Simulation summary

Q: What does DFT (PBE) give for Au replacing Zn (Au_{Zn}) in tetragonal BeZnSe2 (space group I-42d, #122) (1/8 substitution)?
A: The lattice constant a is 5.472 Å, the unit cell dimension c is 10.89 Å, the average bond length at the dopant site (4 nearest neighbors) is 2.591 Å and the lattice volume change on a per-atom basis is 0.725 %.

Q: What does AM05 give for Si4GeC3 (space group P3m1) (remark: doubtful: it includes the strain energy of another functional's geometry)?
A: The mixing energy relative to SiC and SiGe in the P63mc structure is 243.4 meV atom⁻¹.